With rev-vdW-DF2, we obtain for the ScCl$_2$ adsorbate on a Sc/Si-terminated ScSi(010) slab (bulk axes c < a < b) a shortest Sc–Si bond length between adsorbate and surface of 2.59 angstrom, a shortest bond between an Sc atom of the adsorbate and an Sc atom of the surface of 3.35 angstrom, a shortest Cl–Sc bond length between adsorbate and surface of 2.58 angstrom and an intra-adsorbate Sc–Cl bond length of 2.46 angstrom.